Simulation summary

Within G₀W₀@r2SCAN (with r2SCAN's spin-orbit coupling added), tetragonal Tl<sub>6</sub>SI<sub>4</sub> (space group P4/mnc) is found to have a theoretical least direct gap by G0W0 with spin-orbit coupling of 2.36 eV and a theoretical excess of the least direct gap over the band gap by G0W0 with spin-orbit coupling of 0.00 eV. Within G₀W₀@r2SCAN (with r2SCAN's spin-orbit coupling added), trigonal Ba<sub>3</sub>As<sub>2</sub>S<sub>8</sub> (space group P-3m1) is found to have a theoretical least direct gap by G0W0 with spin-orbit coupling of 2.82 eV and a theoretical excess of the least direct gap over the band gap by G0W0 with spin-orbit coupling of 0.02 eV. hexagonal BaAlBO<sub>4</sub> (space group P6<sub>3</sub>) was studied in G₀W₀@r2SCAN (with r2SCAN's spin-orbit coupling added), where its theoretical least direct gap by G0W0 with spin-orbit coupling equals 7.45 eV and its theoretical excess of the least direct gap over the band gap by G0W0 with spin-orbit coupling equals 0.12 eV. PbSb2O6-type SrSb2O6 (space group P-31m) was studied in G₀W₀@r2SCAN (with r2SCAN's spin-orbit coupling added), where its theoretical least direct gap by G0W0 with spin-orbit coupling equals 5.95 eV and its theoretical excess of the least direct gap over the band gap by G0W0 with spin-orbit coupling equals 0.26 eV. orthorhombic BaCaMgAs<sub>2</sub> (space group Cmc2<sub>1</sub>) was studied in G₀W₀@r2SCAN (with r2SCAN's spin-orbit coupling added), where its theoretical least direct gap by G0W0 with spin-orbit coupling equals 1.88 eV and its theoretical excess of the least direct gap over the band gap by G0W0 with spin-orbit coupling equals 0.26 eV. Within G₀W₀@r2SCAN (with r2SCAN's spin-orbit coupling added), RbLuCl4 (space group P2/c) is found to have a theoretical least direct gap by G0W0 with spin-orbit coupling of 8.48 eV and a theoretical excess of the least direct gap over the band gap by G0W0 with spin-orbit coupling of 0.00 eV. Within G₀W₀@r2SCAN, orthorhombic K<sub>2</sub>P<sub>3</sub> (space group Fmmm) is found to have a theoretical least direct gap by G0W0 with spin-orbit coupling of 1.97 eV and a theoretical excess of the least direct gap over the band gap by G0W0 with spin-orbit coupling of 0.00 eV. monoclinic LiAgF<sub>4</sub> (space group C2/c) was studied in G₀W₀@r2SCAN (with r2SCAN's spin-orbit coupling added), where its theoretical least direct gap by G0W0 with spin-orbit coupling equals 5.04 eV and its theoretical excess of the least direct gap over the band gap by G0W0 with spin-orbit coupling equals 0.11 eV.